Computed values

Formula & Symmetry & Functional & Remark & Formation energy referenced to the R$\bar{3}$c phases of NaSr$_3$BiO$_6$ and NaSr$_3$SbO$_6$ [meV atom⁻¹] \\
\hline
BiNa$_2$O$_{12}$SbSr$_6$ & R$\bar{3}$ & B3LYP & doubtful: it includes the strain energy of another functional's geometry & 1.820 \\